Computed values

- isolated Ta(ads) at step B (triangular microfacet) of Re(0001): r2SCAN+rVV10 (remark: this method missed its lab check on barriers) migration barrier on the upper terrace, by hopping 0.266 eV, activation energy for adatom hopping along the foot of the step 0.372 eV, E_hop for descent over the step (from the upper edge) 1.659 eV, Ehrlich–Schwöbel barrier via hopping (saddle-point energy at the step minus that on the terrace) 1.416 eV, step-descent barrier by exchange, from the upper step edge 0.942 eV, step-edge (Ehrlich–Schwoebel) barrier for interlayer exchange, descent saddle minus terrace saddle 0.699 eV
- lone Fe adatom at a square-microfaceted A step on Rh(111): GGA-PBEsol (remark: the same calculation in r2SCAN+rVV10 missed its lab check on barriers) migration barrier on the upper terrace, by hopping 0.215 eV, activation energy for adatom hopping along the foot of the step 0.639 eV, E_hop for descent over the step (from the upper edge) 0.599 eV, Ehrlich–Schwöbel barrier via hopping (saddle-point energy at the step minus that on the terrace) 0.550 eV, step-descent barrier by exchange, from the upper step edge 0.488 eV, step-edge (Ehrlich–Schwoebel) barrier for interlayer exchange, descent saddle minus terrace saddle 0.439 eV
- lone Ni adatom at a square-microfaceted A step on Hf(0001): RPBE (remark: the same calculation in r2SCAN+rVV10 missed its lab check on barriers; the program warned about an electronic state; the slab's magnetism may be an artefact) migration barrier on the upper terrace, by hopping 0.289 eV, activation energy for adatom hopping along the foot of the step 0.585 eV, Ehrlich–Schwöbel barrier via hopping (saddle-point energy at the step minus that on the terrace) 0.897 eV, step-edge (Ehrlich–Schwoebel) barrier for interlayer exchange, descent saddle minus terrace saddle 0.616 eV
- single Ta adatom at a close-packed step of Pt(100): r2SCAN+rVV10 (remark: this method missed its lab check on barriers; the adatom is metastable, as it's lower once it enters or rearranges the surface; the program warned about an electronic state) migration barrier on the upper terrace, by hopping 2.157 eV, E_hop for descent over the step (from the upper edge) 2.348 eV, Ehrlich–Schwöbel barrier via hopping (saddle-point energy at the step minus that on the terrace) 0.544 eV, step-descent barrier by exchange, from the upper step edge 0.177 eV, step-edge (Ehrlich–Schwoebel) barrier for interlayer exchange, descent saddle minus terrace saddle -1.627 eV
- a single Sn adatom at an A step (with a square microfacet) of Os(0001): RPBE (remark: the same calculation in r2SCAN+rVV10 missed its lab check on barriers) migration barrier on the upper terrace, by hopping 0.094 eV, activation energy for adatom hopping along the foot of the step 0.524 eV, E_hop for descent over the step (from the upper edge) 0.026 eV, Ehrlich–Schwöbel barrier via hopping (saddle-point energy at the step minus that on the terrace) 0.040 eV
- a single Cr adatom at a close-packed step of Al(100): GGA-PBEsol (remark: the same calculation in r2SCAN+rVV10 missed its lab check on barriers) migration barrier on the upper terrace, by hopping 0.718 eV, activation energy for adatom hopping along the foot of the step 0.373 eV, E_hop for descent over the step (from the upper edge) 1.052 eV, Ehrlich–Schwöbel barrier via hopping (saddle-point energy at the step minus that on the terrace) 0.292 eV, step-descent barrier by exchange, from the upper step edge 0.205 eV, step-edge (Ehrlich–Schwoebel) barrier for interlayer exchange, descent saddle minus terrace saddle -0.555 eV
- single Ru adatom at a close-packed step of V(110): GGA-PBEsol (remark: the same calculation in r2SCAN+rVV10 missed its lab check on barriers) migration barrier on the upper terrace, by hopping 0.327 eV, activation energy for adatom hopping along the foot of the step 0.349 eV, E_hop for descent over the step (from the upper edge) 1.548 eV, Ehrlich–Schwöbel barrier via hopping (saddle-point energy at the step minus that on the terrace) 1.310 eV, step-descent barrier by exchange, from the upper step edge 0.288 eV, step-edge (Ehrlich–Schwoebel) barrier for interlayer exchange, descent saddle minus terrace saddle 0.050 eV
- lone Ag adatom at a square-microfaceted A step on Zr(0001): GGA-PBEsol (remark: the same calculation in r2SCAN+rVV10 missed its lab check on barriers) migration barrier on the upper terrace, by hopping 0.087 eV, activation energy for adatom hopping along the foot of the step 0.303 eV, E_hop for descent over the step (from the upper edge) 0.558 eV, Ehrlich–Schwöbel barrier via hopping (saddle-point energy at the step minus that on the terrace) 0.639 eV, step-descent barrier by exchange, from the upper step edge 0.353 eV, step-edge (Ehrlich–Schwoebel) barrier for interlayer exchange, descent saddle minus terrace saddle 0.434 eV
- isolated In(ads) at step B (triangular microfacet) of Cu(111): r2SCAN+rVV10 (remark: this method missed its lab check on barriers) migration barrier on the upper terrace, by hopping 0.036 eV, activation energy for adatom hopping along the foot of the step 0.245 eV, E_hop for descent over the step (from the upper edge) 0.307 eV, Ehrlich–Schwöbel barrier via hopping (saddle-point energy at the step minus that on the terrace) 0.281 eV, step-descent barrier by exchange, from the upper step edge 0.211 eV, step-edge (Ehrlich–Schwoebel) barrier for interlayer exchange, descent saddle minus terrace saddle 0.186 eV
- lone Pt adatom at a square-microfaceted A step on Ti(0001): GGA-PBEsol (remark: the same calculation in r2SCAN+rVV10 missed its lab check on barriers; a lower route may have been missed; the program warned about an electronic state) migration barrier on the upper terrace, by hopping 0.302 eV, step-descent barrier by exchange, from the upper step edge 0.439 eV
- a single Mg adatom at a close-packed step of Au(100): RPBE (remark: the same calculation in r2SCAN+rVV10 missed its lab check on barriers) migration barrier on the upper terrace, by hopping 0.641 eV, activation energy for adatom hopping along the foot of the step 0.392 eV, E_hop for descent over the step (from the upper edge) 0.795 eV, Ehrlich–Schwöbel barrier via hopping (saddle-point energy at the step minus that on the terrace) 0.203 eV, step-descent barrier by exchange, from the upper step edge 0.126 eV, step-edge (Ehrlich–Schwoebel) barrier for interlayer exchange, descent saddle minus terrace saddle -0.465 eV
- lone Zn adatom at an A-type step edge on the Zn(0001) surface: r2SCAN+rVV10 (remark: this method missed its lab check on barriers) migration barrier on the upper terrace, by hopping 0.017 eV, activation energy for adatom hopping along the foot of the step 0.213 eV, E_hop for descent over the step (from the upper edge) 0.099 eV, Ehrlich–Schwöbel barrier via hopping (saddle-point energy at the step minus that on the terrace) 0.077 eV, step-descent barrier by exchange, from the upper step edge 0.127 eV, step-edge (Ehrlich–Schwoebel) barrier for interlayer exchange, descent saddle minus terrace saddle 0.105 eV
- single Sn adatom at a close-packed step of Ir(100): r2SCAN+rVV10 (remark: this method missed its lab check on barriers) migration barrier on the upper terrace, by hopping 0.763 eV, activation energy for adatom hopping along the foot of the step 0.572 eV, E_hop for descent over the step (from the upper edge) 1.080 eV, Ehrlich–Schwöbel barrier via hopping (saddle-point energy at the step minus that on the terrace) 0.366 eV
- single Al adatom at a close-packed step of fcc Co(100): r2SCAN+rVV10 (remark: this method missed its lab check on barriers; the program warned about an electronic state) migration barrier on the upper terrace, by hopping 0.505 eV, Ehrlich–Schwöbel barrier via hopping (saddle-point energy at the step minus that on the terrace) 0.252 eV, step-edge (Ehrlich–Schwoebel) barrier for interlayer exchange, descent saddle minus terrace saddle 0.261 eV